A neutral vacant iridium site (Va(Ir)) in SrIr2Si2 in I4/mmm (25 atoms per supercell) was studied in HSE06, where its electronic density of states near the Fermi level (within about 0.4 eV) equals 0.231 states/eV per atom.

A neutral vacant indium site (Va(In)) (12-fold site) in IrIn3 in Cmcm (24 atoms per supercell) was studied in r2SCAN+SOC, where its electronic density of states near the Fermi level (within about 0.4 eV) equals 0.413 states/eV per atom.

Within PBEsol, a neutral vacant platinum site (Va(Pt)) (next to 4 Al and 8 Pt) in MgPt6Al in P4/mmm (32 atoms per supercell) is found to have an electronic density of states near the Fermi level (within about 0.4 eV) of 0.685 states/eV per atom.

Within r2SCAN+SOC, a neutral vacant lanthanum site (Va(La)) in LaPtAs in P6_3/mmc (24 atoms per supercell) is found to have an electronic density of states near the Fermi level (within about 0.4 eV) of 0.390 states/eV per atom.

Within LDA, Y3Pd2Cd4 in C2/m is found to have an electronic density of states near the Fermi level (within about 0.4 eV) of 0.498 states/eV per atom.

Substitutional sodium on the hafnium site (Na(Hf)) in HfTi3C3N in R3m (1 of 4 replaced) was studied in PBEsol, where its electronic density of states near the Fermi level (within about 0.4 eV) equals 0.188 states/eV per atom.

Within v2-sregTM, a neutral carbon interstitial defect (C(i)) in Y6GaAs2Se3 in C2/m (36 atoms per supercell) is found to have an electronic density of states near the Fermi level (within about 0.4 eV) of 0.282 states/eV per atom.

Within LDA, Sc6N5 in C2/m is found to have an electronic density of states near the Fermi level (within about 0.4 eV) of 0.259 states/eV per atom.

Within LDA, HfNi4Al3 in P4/mmm is found to have an electronic density of states near the Fermi level (within about 0.4 eV) of 0.531 states/eV per atom.

Ca2Pt3PdAl4 in P-4m2 was studied in r2SCAN, where its electronic density of states near the Fermi level (within about 0.4 eV) equals 0.456 states/eV per atom.

Within vdW-DF3-opt1, neutral antisite magnesium on the aluminum sublattice (Mg(Al)) in Mg2Ir5AlB2 in P4/mbm (40 atoms per supercell) is found to have an electronic density of states near the Fermi level (within about 0.4 eV) of 0.326 states/eV per atom.

Neutral interstitial zirconium (Zr(i)) in Zr4GaSi in I422 (24 atoms per supercell) was studied in PBEsol, where its electronic density of states near the Fermi level (within about 0.4 eV) equals 0.716 states/eV per atom.

Within HSE06, neutral antisite platinum on the magnesium sublattice (Pt(Mg)) in Mg3Y3PtCuAl in P3 (27 atoms per supercell) is found to have an electronic density of states near the Fermi level (within about 0.4 eV) of 0.573 states/eV per atom.

Within r2SCAN, substitutional strontium on the molybdenum site (Sr(Mo)) in MoP in P3m1 (1 of 18 replaced) is found to have an electronic density of states near the Fermi level (within about 0.4 eV) of 0.400 states/eV per atom.

Substitutional indium on the gold site (In(Au)) in L12 AuCu3 (1 of 8 replaced) was studied in LDA, where its electronic density of states near the Fermi level (within about 0.4 eV) equals 0.300 states/eV per atom.

Within MS-B86bl, a neutral P-on-Se antisite (6-fold site) in Zr5P2Se4 in C2/m (33-atom cell) is found to have an electronic density of states near the Fermi level (within about 0.4 eV) of 0.356 states/eV per atom.

Within r2SCAN+D3(BJ), substitutional vanadium on the palladium site in TiPd2 in I4/mmm (1 of 18 replaced) is found to have an electronic density of states near the Fermi level (within about 0.4 eV) of 0.581 states/eV per atom, a spin polarization P close to the Fermi level of 4.57 %, a net μ_spin per cell of 3.072 μB and a largest on-site spin moment of 2.311 μB.

L12 Ni3Ge in Pm-3m was studied in PBEsol, where its electronic density of states near the Fermi level (within about 0.4 eV) equals 0.686 states/eV per atom.

Within WC, substitutional antimony on the tin site (Sb(Sn)) (site 4 of 4) in Ag9Cu3Sn4 in Pm (1 of 8 replaced) is found to have an electronic density of states near the Fermi level (within about 0.4 eV) of 0.279 states/eV per atom.

Substitutional cadmium on the calcium site (Cd(Ca)) in ordered Ba0.5Sr0.25Ca0.25 in F-43m (1 of 8 replaced) was studied in PBEsol, where its electronic density of states near the Fermi level (within about 0.4 eV) equals 1.418 states/eV per atom.

Y3RhO7 in C222_1 was studied in PBEsol, where its electronic density of states near the Fermi level (within about 0.4 eV) equals 0.385 states/eV per atom and its largest on-site spin moment equals 1.052 μB.

Within r2SCAN, substitutional copper on the iron site (Cu(Fe)) in FeIn2O4 in I4_1/amd (1 of 4 replaced) is found to have an electronic density of states near the Fermi level (within about 0.4 eV) of 0.340 states/eV per atom, a spin polarization P close to the Fermi level of -69.45 %, a net μ_spin per cell of 13.14 μB and a largest on-site spin moment of 3.842 μB.

W substituting for Nb in TiNb2Mo in Fm-3m (1 in 32) was studied in rMS-RPBEl, where its electronic density of states near the Fermi level (within about 0.4 eV) equals 1.360 states/eV per atom.

Neutral antisite cobalt on the gallium sublattice (Co(Ga)) (site 3 of 3) in Fe3Co2Ga3 in R3m (48 atoms per supercell) was studied in r2SCAN (remark: doubtful: the cells may be in different spin or electronic states, so their differences needn't come from the stated change), where its electronic density of states near the Fermi level (within about 0.4 eV) equals 0.724 states/eV per atom, its spin polarization P close to the Fermi level equals -12.08 % and its net μ_spin per cell equals 7.098 μB.